B3LYP-D4/C-PCM with no outer waters run on [Sn(H2PO4)(H2O)4]⁺(aq), roughly square pyramidal, singlet, ligand bound by 1 phosphoryl O, protonated at phosphoryl O ×2; ligand, in any protonation state: phosphate finished: bond length from Sn to the ligand's phosphoryl O = 2.188 Å, minimum Sn–O(H2O) bond distance = 2.530 Å, greatest tin–oxygen bond length to an aqua ligand = 2.544 Å